Computed values

Compound & Symmetry & Functional & Computed monolayer band gap [eV] \\
\hline
Mg$_3$Si$_4$O$_{12}$H$_2$ & P$\bar{1}$ & HSE06 & 7.40 \\
ZrNAt & Pmmn & HSE06 & 1.68 \\
C$_{10}$H$_8$N$_4$O$_{14}$SYb$_2$ & C2/c & HSE06 & 3.88 \\
Bi$_2$Ge$_2$Se$_5$ & P$\bar{3}$m1 & HSE06 & 1.07 \\